Calculated properties

Within HSE, triclinic In2TiAlSb2P2 (P1, no. 1) is found to have a net magnetic moment of 0.12 μB/atom.

NiP2O6 (C2/m) was studied in PBEsol+U+SOC, where its net magnetic moment equals 0.22 μB/atom.

cubic MnCu4In (F-43m, no. 216) (+3% [110] uniaxial strain) was studied in r²SCAN, where its net magnetic moment equals 0.70 μB/atom.

rhombohedral SnGeMoSiO6 (R3, no. 146) was studied in r²SCAN, where its net magnetic moment equals 0.20 μB/atom.

rhombohedral NaRuF6 (R-3, no. 148) (ε_biax = +1% in the (0001) plane) was studied in r²SCAN+SOC, where its net magnetic moment equals 0.37 μB/atom.

Within r²SCAN, MnPbAl2 (I4/mmm) is found to have a net magnetic moment of 0.94 μB/atom.

tetragonal CrCu3As2 (P-4m2, no. 115) was studied in r²SCAN+rVV10, where its net magnetic moment equals 0.40 μB/atom.

trigonal CrCdInF6 (P312, no. 149) was studied in DD-RSH-CAM, where its net magnetic moment equals 0.33 μB/atom.